Calculations on CoNi3S4 in P-43m with r²SCAN+rVV10 yield a DOS within ~0.4 eV of E_F of 0.647 states/eV per atom, a spin polarization near E_F of 32.04 %, a maximum site-projected spin moment of 1.457 μB and a μ_orb of the most magnetic element of 0.025 μB.